Li2NaSb (Fm-3m) was studied in HSE06, where its calculated bandgap equals 1.2 eV. Within r2SCAN+rVV10, V2O5 (vanadium pentoxide) (Fdd2) is found to have a calculated bandgap of 2.9 eV. Experimentally, V2O5 (Pmmn) has a band gap of 2.23 eV. Al2Li4SbTe2I3 (P-4m2) was studied in G0W0 with spin-orbit coupling, where its calculated bandgap equals 2.7 eV. Within HSE06, MgZn2Al2Te6 (C2) is found to have a calculated bandgap of 2.5 eV. Ga7AgSe8 (P-3m1) was studied in r2SCAN+rVV10, where its calculated bandgap equals 0.0 eV. Mg2SnSiN4 (Pc) was studied in r2SCAN, where its calculated bandgap equals 2.9 eV. NaAlC (P4/nmm) was studied in HSE06, where its calculated bandgap equals 2.8 eV. Within HSE06, InNaGeSe4 (I222) is found to have a calculated bandgap of 2.2 eV. Within HSE06, TiCeBaN3 (P21/c) is found to have a calculated bandgap of 1.9 eV. Hf4La3RbSb2Te2O24 (P1) was studied in HSE06, where its calculated bandgap equals 4.7 eV. V6Ca10O25 (P1) was studied in HSE06, where its calculated bandgap equals 3.5 eV. Within r2SCAN+rVV10, ordered In0.5Ga0.5As (P-42c) is found to have a calculated bandgap of 0.4 eV. Experimentally, In0.5Ga0.5As (alloy) has a band gap of 0.8 eV (polycrystal, 100 K, direct, n = 5e16 to 2.5e18 cm-3, photoconductivity). Cs20BiAs3S16F8 (Amm2) was studied in HSEsol, where its calculated bandgap equals 2.4 eV. Within HSE06, ordered Sr0.25Ca0.75Lu2O4 (P-4m2) is found to have a calculated bandgap of 5.2 eV. Within r2SCAN+U, VAl3O6 (P-1) is found to have a calculated bandgap of 1.7 eV. Within r2SCAN, In2Tl2PtPd3Ba2 (C2) is found to have a calculated bandgap of 0.0 eV.